Calculations on a substitutional S impurity at the Se site in ordered Mg₀.₅Zn₀.₅Se [P4̄m2] (atomically ordered alloy) with DD-RSH-CAM yield a dNN(S–Se) at q = +2 of 2.24 angstrom and a sulfur displacement from the lattice site in the +2 charge state of 1.01 angstrom.